Task: estimate the HSE06 result for an interstitial C defect in the near-interface region of a SiO2/4H-SiC(1-100) stack (5.1 Å deep in a-SiO2 from interface 2, coordination 1 O + 1 Si (q = +2), 1 O + 2 Si (q = -2)) (remark: one site in one model; its depth differs with its charge; this method missed its lab check).
Answer: isotropic C-13 hyperfine coupling of the atom with the most spin (charge state -1) 64.5 MHz